DFT results

Co3Zr7(11-20) surface in #186, NSP calculation by r2SCAN → surface energy per unit area 1.81 J/m^2
Ga2Mn3O8(201) surface in #12 by r2SCAN+U+rVV10 → surface energy per unit area 1.31 J/m^2
Th3OsTe2 in C2/m, (131) surface by r2SCAN+rVV10 → surface energy per unit area 0.98 J/m^2
CeIrGe in Pnma, (101) surface by r2SCAN → surface energy per unit area 1.05 J/m^2